chalcopyrite copper gallium telluride [I-42d], under biaxial strain of -0.8% in the (001) plane / PW91 / cell volume per atom 28 Å³/atom
Cd2BeS2Se [Imm2] / HSE06@PBE / theoretical minimum direct band gap 2.556 eV